bare Mo(110) versus amorphous SiO2 with 4.1 OH per nm², initial uptake of Mo(C6H6)2 after the inhibitor bis(dimethylamino)dimethylsilane (100 Pa; a layer with a one-molecule gap in each cell wherever it stays), precursor at 10 Pa by transition-state theory on rev-vdW-DF2//r2SCAN+rVV10 (no better than guessing on published processes) (remark: this method missed its lab check on sticking probabilities; first steps on ideal surfaces, not a film's selectivity; one patch of a glass that a learned potential made; the slab has a lower form; this approach missed its lab check on selectivity; uptake on Mo(110) may be too high; uptake on SiO2 is rough) => log10(R_Mo(110)/R_SiO2) for uptake at 150 °C 20.1, log10(R_Mo(110)/R_SiO2) for uptake at 250 °C 17.2